[DFT-r2SCAN] Si-site Ru at the commensurate tetragonal MoSi2(110)/TiN(111) heterointerface, Ti-terminated on the TiN side, lowest-energy site, one solute atom per 0.71 nm², 4:9 surface unit cell match, twist angle 0.1°, TiN strain 0.9% and 0.6% (remark: an idealized interface, with no sites tried inside the TiN; may not be fully relaxed): r_min(Ru–Mo) measured from the solute = 2.55 Å, r_min(Ru–Ti) measured from the solute = 2.58 Å, r_min(Ru–Si) measured from the solute = 2.60 Å, r_min(Ru–N) measured from the solute = 3.30 Å, Ru solute charge from Bader analysis = -0.89 e, atomic magnetic moment of the Ru solute, Hirshfeld partitioning = 0.00 μB